First-principles data

Within GGA-PBEsol, Li2TaNbO6 (space group R-3) (+2.4% biaxial strain in the (0001) plane) is found to have a mean atomic volume of 10.9 Å^3/atom.

Co3PO7 (space group R3m) (constrained to the Fe3PO7 lattice) was studied in GGA-PBEsol, where its net spin moment equals 1.02 μB/atom.